DFT results

## cubic Y₂O₃, nearest-neighbor Al_Y–Hᵢ pair, charge +2, spin 1/2, on the Y site with 6 O at a mean 2.28 Å, about C1 symmetry, nucleus: H with 1 O at 0.98 Å and 2 Y at 2.74 Å, part of the defect, 3.6 Å from the atom with the most spin
PBEsol on HSE06 geometries results
isotropic component of the ¹H hyperfine tensor: -0.26 MHz
¹H anisotropic hyperfine constant b (A∥ = a + 2b): 1.17 MHz
spin-up minus spin-down electron count in the atom's Voronoi cell: 0.000 electrons